Computed values

When the recoil ejection of F from the surface of rearranged form of fluorinated wurtzite ZnO(10-10), with F (fluorine at the very top of the slab, attached through 2 F–Zn bonds, recoiling perpendicularly outward, 0 K, 1.34 nm² cell) is calculated with RPBE on r2SCAN geometries (remark: not checked against measurements), the frozen-geometry removal energy E_rem of neutral F is 4.99 eV.